Computed values

| Crystal | Symmetry | Functional | Mean distance between the zinc site and the 3 closest atoms [Å] |
|---|---|---|---|
| SnZnSeTe | Pm | rVV10 | 2.648 |